r²SCAN0 gives hexagonal PbS (P63mc) a calculated minimum direct energy gap of 1.637 eV. Experiment gives PbS (rocksalt, Fm-3m) a smallest direct gap of 0.41 eV (300 K, direct).
WC gives Si3CS8 (C2) a calculated minimum direct energy gap of 2.326 eV.
HSE06+D3 gives C3H9ClGe (P21/m) (on the lattice of C3H9ClSi) a calculated minimum direct energy gap of 6.852 eV.
rVV10 gives monoclinic C2H6Br2SSe (P21/c) (under 1.5 GPa pressure) a calculated minimum direct energy gap of 1.942 eV.
DFT-HSE06 predicts that monoclinic Mg3Sr2BaO6 (C2) has a calculated minimum direct energy gap of 4.803 eV and a directional harmonic mean hole mass ⟨1/mh*⟩⁻¹ of 2.760 m0.
HSE06+D3 predicts that orthorhombic Cl (Cmce) has a calculated minimum direct energy gap of 4.402 eV.
DD-PBE0 predicts that rhombohedral ScKSSe (R3m) has a calculated minimum direct energy gap of 3.310 eV.
HSE12 gives In2Te3 (Cmc21) (+0.5% biaxial strain in the (001) plane) a calculated minimum direct energy gap of 1.222 eV. When unstrained In2Te3 (F-43m) is measured, the smallest direct gap is 1.14 eV (298 K).